Simulation summary

Formula & Symmetry & System & Method & Remark & γ$_{surf}$ [J/m^2] \\
\hline
ordered In$_{0.75}$Ga$_{0.25}$Te (100) surface & I$\bar{4}$2m & 4.1 Å thick & LDA & - & 0.33 \\
rock-salt nickel(II) oxide (001) surface & - & 4.1 Å thick & SevenNet-l3i5 (machine-learned potential) & not the ground state & 1.03 \\